## Ba2RuHgN (P4/mmm)
DFT-HSE06 results
calculated band gap: 0.00 eV

## YLuCd2P2O2 (P2/m)
TPSS results
calculated band gap: 0.65 eV

## C2F4 (P21/c), at 4 GPa
HSE06+D3 results
calculated band gap: 6.91 eV

## Pd5Al (Pmmn)
WC results
calculated band gap: 0.00 eV

## Hf2PbC (P63/mmc)
DFT (LDA) results
calculated band gap: 0.00 eV

## Mg4CeNdSi4 (I4/mmm)
HISS results
calculated band gap: 0.00 eV

## Ta2V2CrRh (P2/m)
DFT-r2SCAN results
calculated band gap: 0.00 eV

## Pt3TeSe3S2 (Cm)
DFT-r2SCAN results
calculated band gap: 0.00 eV

## Th4N2Sb2SO (C222), in the Th4N2Bi2SO lattice
sX-LDA results
calculated band gap: 0.50 eV

## ordered Zr0.25Ti0.75S2 (C2/m)
HSE06+D3 results
calculated band gap: 0.80 eV

## Ta5Rh4Co (P4/mmm)
DFT-r2SCAN results
calculated band gap: 0.00 eV

## Nb3Pd (Pm-3n)
DFT-HSE06 results
calculated band gap: 0.00 eV